First-principles data

PET-OMAD-S (machine-learned potential) run on rhombohedral InF3 (R-3c) finished: shear modulus (Hill average) = 20.23 GPa, Young's modulus (Hill average) = 44.31 GPa, elastic constant C11 = 40.16 GPa, elastic constant C12 = -9.75 GPa, elastic constant C13 = 18.83 GPa, elastic constant C33 = 58.67 GPa
r2SCAN+rVV10 run on rhombohedral FrKI2 (R-3m) finished: hole mass (harmonic mean over directions) = 1.212 m_e